Computed values

Compound  Symmetry  Case  Method  Remark  Result
CuSi₂  P4/mmm  -  SCAN  -  density of states within about 0.2 eV of the Fermi level 0.296 states/eV per atom; mean Fermi velocity 12.39 10⁵ m/s
Ga₂Pt₂ScCa  P3̄m1  -  r2SCAN+rVV10  -  density of states within about 0.2 eV of the Fermi level 0.530 states/eV per atom
PdV₅  Cmmm  -  MS-PBEl  -  density of states within about 0.2 eV of the Fermi level 0.914 states/eV per atom
ZnCoEr  Imma  -  DFT (PBEsol)  -  density of states within about 0.2 eV of the Fermi level 2.683 states/eV per atom; spin polarisation near the Fermi level -80.04 %; largest spin moment on one atom 2.494 μB
Sn₂GePb₂  R3̄m  -  DFT-LDA  -  density of states within about 0.2 eV of the Fermi level 0.154 states/eV per atom
Sn₂Au  R3̄m  +1.5% shear, axes [112̄0] and [0001]  DFT (PBEsol)  -  density of states within about 0.2 eV of the Fermi level 0.503 states/eV per atom; mean Fermi velocity 9.483 10⁵ m/s; energy relative to the unstrained cell 0.255 meV/atom; shear stress 0.176 GPa
YAuTe₂  R3m  lattice fixed to that of AgYTe₂  HSE06+D3(BJ)  -  density of states within about 0.2 eV of the Fermi level 0.018 states/eV per atom
Pd₂Ta  Immm  +3.6% (001) biaxial strain, out-of-plane dimension fixed  DFT-LDA  doubtful: the average over energy may be far from the value at the Fermi level itself, and can even change the other way  density of states within about 0.2 eV of the Fermi level 0.623 states/eV per atom
AuSc₂Ga  Fm3̄m  -  DFT (PBEsol)  -  density of states within about 0.2 eV of the Fermi level 0.878 states/eV per atom; Drude plasma energy (mean over directions) 4.128 eV; resistivity times mean free path, ρλ (mean over directions) 13.89 10⁻¹⁶ Ω m²
Pt₃Nb₂  I4/mmm  -  HSE06 hybrid DFT  -  density of states within about 0.2 eV of the Fermi level 0.673 states/eV per atom
ZnCoB  P4/nmm  -  SCAN  -  density of states within about 0.2 eV of the Fermi level 0.208 states/eV per atom
HfPdCu4  F-43m  -  DFT-LDA  -  density of states within about 0.2 eV of the Fermi level 0.436 states/eV per atom